Calculated properties

Ga2Al2NP3 (P1), neutral Ga vacancy (next to 4 P), 32-atom cell, from the pure elements / hybrid DFT (HSE06) (remark: doubtful: it includes the strain energy of another functional's geometry) / formation energy E_f: 4.7 eV
Mg2Sc2Au2AgZn (P-4m2), neutral Au vacancy (site 2 of 2), 32-atom cell, from the pure elements / DFT (r2SCAN) / formation energy E_f: 2.3 eV
Y2PdGa7 (P4mm), neutral Ga vacancy (site 1 of 5), 30-atom simulation cell, with respect to the elemental phases / DFT (r2SCAN) / formation energy E_f: 1.0 eV
ZrNbCAs (P-3m1), neutral As-on-C antisite (next to 6 Zr), 32-atom simulation cell, with respect to the elemental phases / r²SCAN+D3(BJ)-ATM / formation energy E_f: 1.7 eV
SnGe3S2Se2 (R3m), neutral Sn-on-Ge antisite (site 2 of 3), 32-atom simulation cell, with respect to the elemental phases / PET-MAD-S 1.6 (machine-learned potential) (remark: doubtful: it relaxed to a cell whose proportions differ from the given one's by over 8%) / formation energy E_f: -0.4 eV
IrPd3In4 (P4/mmm), neutral Pd-on-In antisite (next to 6 In, 4 Ir and 4 Pd), 32-atom cell, from the pure elements / hybrid DFT (HSE06) (remark: doubtful: it includes the strain energy of another functional's geometry) / formation energy E_f: 0.6 eV
In3Ga3P2As4 (P3m1), neutral Ga vacancy (site 2 of 3), 48-atom simulation cell, with respect to the elemental phases / DFT (PBEsol) (remark: doubtful) / formation energy E_f: 2.9 eV
K2LiAlH6 (Fm-3m), neutral K vacancy, 40-atom cell, from the pure elements / rSCAN (remark: doubtful: it includes the strain energy of another functional's geometry) / formation energy E_f: 3.5 eV
ScNi2Zn (P4/mmm), neutral Sc vacancy, 32-atom simulation cell, with respect to the elemental phases / DFT-LDA (remark: doubtful: it includes the strain energy of another functional's geometry) / formation energy E_f: 3.8 eV
Sr2Ag4ZnAl3 (P-4m2), neutral Sr vacancy, 40-atom simulation cell, with respect to the elemental phases / DFT (r2SCAN) / formation energy E_f: 3.2 eV
BaNi4Ga6 (P-6m2), neutral H in an interstitial position, 33-atom simulation cell, with respect to the elemental phases / MACE-MPA-0 (machine-learned potential) (remark: doubtful: a label or description may not fit the structure that was computed) / formation energy E_f: -0.1 eV
IrIn2O6 (Pnnm), neutral F in an interstitial position, 36-atom simulation cell, with respect to the elemental phases / hybrid DFT (HSE06) (remark: doubtful: it includes the strain energy of another functional's geometry) / formation energy E_f: -0.9 eV
MgSc2SnN4 (Pmm2), neutral Sn vacancy, 32-atom cell, from the pure elements / MACE-MPA-0 (machine-learned potential) / formation energy E_f: 4.7 eV
Ga6AlP5As2 (Cm), neutral As vacancy (site 2 of 2), 42-atom simulation cell, with respect to the elemental phases / DFT (r2SCAN) / formation energy E_f: 3.8 eV
Cr4BiSe8 (R-3m), neutral B interstitial, 26-atom cell, from the pure elements / DFT (r2SCAN) / formation energy E_f: 1.6 eV
Zr3Ir2RhAl3 (P31m), neutral C in an interstitial position, 27-atom simulation cell, with respect to the elemental phases / DFT-LDA (remark: doubtful: it includes the strain energy of another functional's geometry) / formation energy E_f: 0.8 eV